{"formula": "amorphous InGaZnO4 (cooled at 3 K/ps)", "case": "Zn atom (bonded to 4 O; 2.67 Å from the defect) at an O vacancy holding one H (charge -1; as H on metal; the missing O was bonded to 1 Ga and 2 Zn; nearest metals Ga at 1.8 Å, Zn at 2.0 Å, Zn at 2.7 Å, Ga at 3.0 Å and Ga at 3.3 Å)", "xc": "DFT (r2SCAN)", "remark": "such values missed their lab check; a learned potential made the glass; metals trap two of the electrons, and in HSE06 such forms are almost never as stable as charge +1; includes a lasting rearrangement of the glass", "C_Q (e²qQ/h) of ⁶⁷Zn [MHz]": -18.7, "EFG asymmetry parameter η": 0.88}